Calculated properties

formula  symmetry  case  method  Bader charge of Sn (ground state) [e]
InGaZnO4  P2/m  Sn on In's site next to a vacancy of Ga, Ga and Zn ordered in rows, charge -2, on the In site with 6 O at 2.17 to 2.23 Å, atom: Sn with 6 O at 2.03 to 2.16 Å, part of the defect  DFT-r2SCAN  2.47